First-principles data

According to PBEsol + non-self-consistent spin-orbit coupling on rescaled r2SCAN geometries, a freestanding (0001) thin film (t = 0.72 nm) of TaN (P-6m2) (5 atomic layers thick, Ta-terminated top and bottom, top side covered with 6.7 ordered H adatoms per nm², current in the [1-100] direction at 300 K) (remark: not checked against measurements; functionals differ widely on its moments) has a ballistic conductance per width of 4.44 G₀/nm, a ballistic conductance per cross-sectional area of 0.479 ×10¹⁵ S/m², a ratio to the bulk's ballistic conductance per area of 25.3, a ratio to the bulk's conductivity (at the same constant relaxation time) of 24.5 and a ratio to the clean film's ballistic conductance (along the same crystal direction) of 0.551.
According to PBEsol + non-self-consistent spin-orbit coupling on rescaled r2SCAN geometries, a freestanding (0001) thin film (t = 1.28 nm) of WC (P-6m2) (9 atomic layers thick, W-terminated top and bottom, top side covered with 6.8 ordered H adatoms per nm², current in the [11-20] direction at 300 K) (remark: not checked against measurements) has a ballistic conductance per width of 7.08 G₀/nm, a ballistic conductance per cross-sectional area of 0.431 ×10¹⁵ S/m², a ratio to the bulk's ballistic conductance per area of 1.44, a ratio to the bulk's conductivity (at the same constant relaxation time) of 1.16 and a ratio to the clean film's ballistic conductance (along the same crystal direction) of 1.01.
At the PBEsol on rescaled r2SCAN geometries level, a freestanding (111) thin film (t = 1.12 nm) of OsAl (Pm-3m) (13 atomic layers, Al-terminated on both sides, T = 300 K, transport along [1-21]) (remark: not checked against measurements) shows a ballistic conductance per width of 11.3 G₀/nm, a ballistic conductance per cross-sectional area of 0.782 ×10¹⁵ S/m², a ratio to the bulk's ballistic conductance per area of 0.567 and a ratio to the bulk's conductivity (at the same constant relaxation time) of 0.290.
At the RPBE on rescaled r2SCAN geometries level, a freestanding (110) thin film (t = 1.13 nm) of CoSi2 (Fm-3m) (6-atomic-layer slab, ordered N adsorption on the top side at a coverage of 5 × 10¹⁴ atoms/cm², conduction along [1-10] at 300 K) (remark: not checked against measurements) shows a ballistic conductance per width of 7.11 G₀/nm, a ballistic conductance per cross-sectional area of 0.482 ×10¹⁵ S/m², a ratio to the bulk's ballistic conductance per area of 0.616, a ratio to the bulk's conductivity (at the same constant relaxation time) of 0.365 and a ratio to the clean film's ballistic conductance (along the same crystal direction) of 0.762.
At the DFT (r2SCAN) level, a freestanding (110) thin film (t = 1.89 nm) of HfSi2 (Cmcm) (atomic layers: 32, termination: Si on both faces, as-cut spacing to next Si layer: 0.38 Å, temperature: 300 K, transport direction: [1-10]) (remark: not checked against measurements) shows a ballistic conductance per width (Fermi level shifted by -0.2 eV) of 3.82 G₀/nm, a ballistic conductance per width (Fermi level shifted by -0.1 eV) of 4.17 G₀/nm, a ballistic conductance per width (Fermi level shifted by +0.1 eV) of 3.71 G₀/nm and a ballistic conductance per width (Fermi level shifted by +0.2 eV) of 3.83 G₀/nm.
According to PBEsol on rescaled r2SCAN geometries, a freestanding (100) thin film (t = 0.73 nm) of PtAl (P213) (thickness: 6 atomic layers, both terminations: Al/Pt, cut 0.92 Å above the next Al/Pt layer, top-face adsorbate: F (ordered, 4.2 atoms/nm²), T: 300 K, current: in-plane <100> axis of lower conductance) (remark: not checked against measurements) has a ballistic conductance per width of 3.45 G₀/nm, a ballistic conductance per cross-sectional area of 0.366 ×10¹⁵ S/m², a ratio to the bulk's ballistic conductance per area of 1.76, a ratio to the bulk's conductivity (at the same constant relaxation time) of 1.55 and a ratio to the clean film's ballistic conductance (along the same crystal direction) of 0.765.
At the DFT-PBEsol level, a freestanding (0001) thin film (t = 1.19 nm) of Co (P63/mmc) (6-atomic-layer slab, ordered N adsorption on the top side at a coverage of 9.6 × 10¹⁴ atoms/cm², conduction along [11-20] at 300 K) (remark: not checked against measurements) shows a ballistic conductance per width (Fermi level shifted by -0.2 eV) of 14.6 G₀/nm, a ballistic conductance per width (Fermi level shifted by -0.1 eV) of 15.3 G₀/nm, a ballistic conductance per width (Fermi level shifted by +0.1 eV) of 14.4 G₀/nm and a ballistic conductance per width (Fermi level shifted by +0.2 eV) of 14.4 G₀/nm.
According to PBEsol on rescaled r2SCAN geometries, a free-standing 1.25 nm thick (0001) film of Pd2Si (P-62m) (7 atomic layers, both faces Pd/Si-terminated and cut 1.75 Å above the next Pd/Si layer, 300 K, current along [11-20]) (remark: not checked against measurements) has a ballistic conductance per width of 4.06 G₀/nm, a ballistic conductance per cross-sectional area of 0.254 ×10¹⁵ S/m², a ratio to the bulk's ballistic conductance per area of 0.721 and a ratio to the bulk's conductivity (at the same constant relaxation time) of 0.862.
At the DFT (r2SCAN) level, a freestanding (110) thin film (t = 2.29 nm) of PtAl2 (Fm-3m) (11-monolayer film, J ∥ [1-10], 300 K) (remark: not checked against measurements) shows a ballistic conductance per width (Fermi level shifted by -0.2 eV) of 20.2 G₀/nm, a ballistic conductance per width (Fermi level shifted by -0.1 eV) of 20.9 G₀/nm, a ballistic conductance per width (Fermi level shifted by +0.1 eV) of 20.8 G₀/nm and a ballistic conductance per width (Fermi level shifted by +0.2 eV) of 21.0 G₀/nm.
At the PBEsol + non-self-consistent spin-orbit coupling on rescaled r2SCAN geometries level, a free-standing 0.68 nm thick (112) film of NbAs (I41md) (6 atomic layers, unlike faces with the top one Nb-terminated, with 3.2 N atoms/nm² adsorbed in an ordered layer on the top face, 300 K, current along [1-10]) (remark: not checked against measurements; functionals differ widely on its moments) shows a ballistic conductance per width of 1.77 G₀/nm, a ballistic conductance per cross-sectional area of 0.203 ×10¹⁵ S/m², a ratio to the bulk's ballistic conductance per area of 3.89 and a ratio to the bulk's conductivity (at the same constant relaxation time) of 1.10.
According to PBEsol on rescaled r2SCAN geometries, a freestanding (101) thin film (t = 1.19 nm) of MoSi2 (I4/mmm) (12 atomic planes, both sides ending in Si 0.99 Å above the adjacent Mo plane as cut, ordered O overlayer adsorbed on the upper side at 7.4 atoms nm⁻², current in the [010] direction at 300 K) (remark: not checked against measurements) has a ballistic conductance per width of 7.08 G₀/nm, a ballistic conductance per cross-sectional area of 0.464 ×10¹⁵ S/m², a ratio to the bulk's ballistic conductance per area of 3.94, a ratio to the bulk's conductivity (at the same constant relaxation time) of 2.17 and a ratio to the clean film's ballistic conductance (along the same crystal direction) of 0.934.
At the DFT (r2SCAN) level, a free-standing 2.98 nm thick (001) film of TiSi2 (Fddd) (with a the shortest axis and c the longest, 14 atomic layers, with 5.1 N atoms/nm² adsorbed in an ordered layer on the top face, 300 K, current along [1-10]) (remark: not checked against measurements; magnetic here, unlike the bulk, perhaps spuriously; functionals differ widely on its moments) shows a ballistic conductance per width of 18.2 G₀/nm, a ballistic conductance per cross-sectional area of 0.474 ×10¹⁵ S/m², a ratio to the bulk's ballistic conductance per area of 0.761, a ratio to the bulk's conductivity (at the same constant relaxation time) of 0.561, a share of the ballistic conductance in the majority spin channel of 50 % and a ratio to the clean film's ballistic conductance (along the same crystal direction) of 1.01.
According to PBEsol on rescaled r2SCAN geometries, a freestanding (10-10) thin film (t = 0.76 nm) of Ni2Al3 (P-3m1) (7 atomic layers, Al-terminated on both sides, T = 300 K, transport along [0001]) (remark: not checked against measurements) has a ballistic conductance per width (Fermi level shifted by -0.2 eV) of 3.37 G₀/nm, a ballistic conductance per width (Fermi level shifted by -0.1 eV) of 3.19 G₀/nm, a ballistic conductance per width (Fermi level shifted by +0.1 eV) of 3.52 G₀/nm and a ballistic conductance per width (Fermi level shifted by +0.2 eV) of 3.76 G₀/nm.
According to RPBE on rescaled r2SCAN geometries, a freestanding (10-10) thin film (t = 0.84 nm) of MoP (P-6m2) (6 atomic planes, asymmetric terminations, P-terminated upper surface with an ordered array of 9.7 O adatoms per nm², 300 K, current parallel to [0001]) (remark: not checked against measurements; very sensitive to the Fermi level) has a ballistic conductance per width (Fermi level shifted by -0.2 eV) of 8.18 G₀/nm, a ballistic conductance per width (Fermi level shifted by -0.1 eV) of 6.26 G₀/nm, a ballistic conductance per width (Fermi level shifted by +0.1 eV) of 4.01 G₀/nm and a ballistic conductance per width (Fermi level shifted by +0.2 eV) of 4.22 G₀/nm.
At the PBEsol + non-self-consistent spin-orbit coupling on rescaled r2SCAN geometries level, a free-standing 1.19 nm thick (111) film of Au (Fm-3m) (5 atomic layers, with 6.8 F atoms/nm² adsorbed in an ordered layer on the top face, 300 K, current along [10-1]) (remark: not checked against measurements) shows a ballistic conductance per width (Fermi level shifted by -0.2 eV) of 9.74 G₀/nm, a ballistic conductance per width (Fermi level shifted by -0.1 eV) of 9.42 G₀/nm, a ballistic conductance per width (Fermi level shifted by +0.1 eV) of 9.82 G₀/nm and a ballistic conductance per width (Fermi level shifted by +0.2 eV) of 10.0 G₀/nm.
According to PBEsol on rescaled r2SCAN geometries, a freestanding (110) thin film (t = 0.22 nm) of Os2Al3 (I4/mmm) (1 atom thick, at 300 K, current in the [1-10] direction) (remark: not checked against measurements) has a ballistic conductance per width (Fermi level shifted by -0.2 eV) of 3.72 G₀/nm, a ballistic conductance per width (Fermi level shifted by -0.1 eV) of 3.39 G₀/nm, a ballistic conductance per width (Fermi level shifted by +0.1 eV) of 3.21 G₀/nm and a ballistic conductance per width (Fermi level shifted by +0.2 eV) of 2.70 G₀/nm.
At the PBEsol + non-self-consistent spin-orbit coupling on rescaled r2SCAN geometries level, a freestanding (0001) thin film (t = 2.45 nm) of Ta2N (P-3m1) (15 atomic layers thick, terminated on each side by Ta 1.26 Å above the next N plane before relaxation, current in the [1-100] direction at 300 K) (remark: not checked against measurements) shows a ballistic conductance per width of 16.1 G₀/nm, a ballistic conductance per cross-sectional area of 0.511 ×10¹⁵ S/m², a ratio to the bulk's ballistic conductance per area of 0.775 and a ratio to the bulk's conductivity (at the same constant relaxation time) of 0.638.
At the PBEsol on rescaled r2SCAN geometries level, a freestanding (100) thin film (t = 1.83 nm) of TaP (I41md) (11-monolayer film, J ∥ [001], 300 K) (remark: not checked against measurements; functionals differ widely on its moments) shows a ballistic conductance per width of 1.86 G₀/nm, a ballistic conductance per cross-sectional area of 0.0792 ×10¹⁵ S/m², a ratio to the bulk's ballistic conductance per area of 3.28 and a ratio to the bulk's conductivity (at the same constant relaxation time) of 1.39.
At the PBEsol on rescaled r2SCAN geometries level, a freestanding (100) thin film (t = 0.8 nm) of CuAl2 (I4/mcm) ([010] transport at 300 K, 8-atomic-layer slab with two Al-terminated surfaces, each cleaved 1.09 Å above the underlying Al layer, top side carrying an ordered Cl adlayer of 3.5 × 10¹⁴ atoms/cm²) (remark: not checked against measurements) shows a ballistic conductance per width (Fermi level shifted by -0.2 eV) of 7.23 G₀/nm, a ballistic conductance per width (Fermi level shifted by -0.1 eV) of 7.66 G₀/nm, a ballistic conductance per width (Fermi level shifted by +0.1 eV) of 7.97 G₀/nm and a ballistic conductance per width (Fermi level shifted by +0.2 eV) of 7.72 G₀/nm.
At the RPBE on rescaled r2SCAN geometries level, a freestanding (111) thin film (t = 0.42 nm) of OsSi (Pm-3m) (5 atomic layers, Si-terminated on both sides, T = 300 K, transport along [10-1]) (remark: not checked against measurements) shows a ballistic conductance per width of 4.69 G₀/nm, a ballistic conductance per cross-sectional area of 0.848 ×10¹⁵ S/m², a ratio to the bulk's ballistic conductance per area of 1.77 and a ratio to the bulk's conductivity (at the same constant relaxation time) of 0.971.
At the RPBE on rescaled r2SCAN geometries level, a free-standing 0.46 nm thick (010) film of RhSi (Pnma) (3 atomic layers, 300 K, current along [100]) (remark: not checked against measurements; functionals differ widely on its moments) shows a ballistic conductance per width (Fermi level shifted by -0.2 eV) of 2.01 G₀/nm, a ballistic conductance per width (Fermi level shifted by -0.1 eV) of 2.26 G₀/nm, a ballistic conductance per width (Fermi level shifted by +0.1 eV) of 3.12 G₀/nm and a ballistic conductance per width (Fermi level shifted by +0.2 eV) of 3.36 G₀/nm.
According to RPBE on rescaled r2SCAN geometries, a freestanding (111) thin film (t = 0.69 nm) of AuAl2 (Fm-3m) (6 atomic layers thick, terminated on each side by Al 0.87 Å above the next Au plane before relaxation, current in the [10-1] direction at 300 K) (remark: not checked against measurements) has a ballistic conductance per width (Fermi level shifted by -0.2 eV) of 6.83 G₀/nm, a ballistic conductance per width (Fermi level shifted by -0.1 eV) of 6.00 G₀/nm, a ballistic conductance per width (Fermi level shifted by +0.1 eV) of 7.67 G₀/nm and a ballistic conductance per width (Fermi level shifted by +0.2 eV) of 6.65 G₀/nm.